DFT results

| Crystal | Space group | System | Theory | Result |
|---|---|---|---|---|
| BaSrMg2P2H2 | P3m1 | SL with (m, n) = (1, 1) | PBEsol | C33 39.09 GPa; C44 40.87 GPa; ν (Hill average) 0.229; polycrystalline longitudinal sound velocity 4.839 km/s; transverse sound velocity vt of the polycrystalline aggregate 2.868 km/s; Debye temperature from elastic constants 353.0 K |
| SrGeN | P4/nmm | - | PBEsol | C33 246.3 GPa; C44 21.36 GPa; highest phonon frequency at q = 0 for the cell used in the calculation 717.4 1/cm; ν (Hill average) 0.292; polycrystalline longitudinal sound velocity 4.721 km/s; transverse sound velocity vt of the polycrystalline aggregate 2.558 km/s |